| Crystal | Symmetry | Theory | Remark | Result | lab value |
|---|---|---|---|---|---|
| NH4Ni(HCO2)3 | #173 | r2SCAN+rVV10 | - | largest atomic moment 1.67 μB; magnetisation 0.00 T; lead of parallel spins over the best other order -14.1 meV per magnetic atom | - |
| perovskite ytterbium orthochromite | - | HSE06 | - | largest atomic moment 2.41 μB; magnetisation 0.00 T; lead of parallel spins over the best other order -15 meV per magnetic atom | ordered moment = 2.8 μB (for Cr, 4.2 K) |
| Mo2V4O13 | #12 | r2SCAN+U | - | largest atomic moment 0.95 μB; magnetisation 0.30 T; size of the spin polarisation at Fermi level 100 %; lead of parallel spins over the best other order 10 meV per magnetic atom | - |
| V5CuO12 | #5 | HSE06 | the magnetic order is undecided | largest atomic moment 1.51 μB; magnetisation 0.00 T; lead of parallel spins over the best other order -1 meV per magnetic atom | - |